## the gas-phase dissociation AlH(OH)⁻ → AlH⁻ + OH
ωB97M-V//ωB97X-D3(BJ) results
remark: not checked against measurements
reaction energy for dissociation at 0 K: 4.94 eV